Calculations on the CCHCHCHCCHCHC adsorbate on Rh(111) with optB88-vdW//rev-vdW-DF2 (remark: the same calculation in rev-vdW-DF2 missed its lab check) yield a formation energy relative to CH4(g) and H2(g) of 7.66 eV.
Calculations on the transition state of the gas-phase reaction Mo(CO)5 + HOSiH2OSiH2OH → MoH(OSiH2OSiH2OH)(CO)5 (singlet path; second reactant: a molecular model of a pair of neighbouring silanols; surface modeled: silica) with ωB97X-D3(BJ) yield a bond-breaking H···O distance of 1.53 Å, a Mayer bond order of the scissile hydrogen–oxygen bond of 0.18, a forming Mo–H bond length of 1.72 Å, a Mayer bond order of the incipient Mo···H bond of 0.48, a forming Mo–O bond length of 2.20 Å and a Mayer bond order of the incipient Mo···O bond of 0.44.
Calculations on the reaction CH3CCHC(CH2)O* → CH3CCHCCH2* + O* on Sc/Si-terminated ScSi(010) (axes c < a < b) with r2SCAN+rVV10//rev-vdW-DF2 (remark: the same calculation in rev-vdW-DF2 missed its lab check) yield a forward barrier Ea,fwd, referenced to the adsorbed reactant of 0.93 eV.
Calculations on Mo_6 cluster on the clean W-terminated WC(0001) surface (putative global minimum, unreacted with the surface) with DFT-PBEsol (remark: the same calculation in r2SCAN+rVV10 missed its lab check; a larger cell may hold a lower, longer shape) yield a cluster binding energy per atom vs. separated adatoms on the surface (positive = bound) of 0.58 eV, an E_detach (one atom to an isolated adatom) of 0.80 eV, an energy per atom relative to the bulk metal of 0.93 eV, a cluster binding energy per atom with respect to atoms in vacuum (> 0 if bound) of 6.19 eV, a fragmentation energy into adsorbed clusters of 4 and 2 atoms of 0.97 eV and a fragmentation energy into adsorbed clusters of 3 and 3 atoms of 1.36 eV.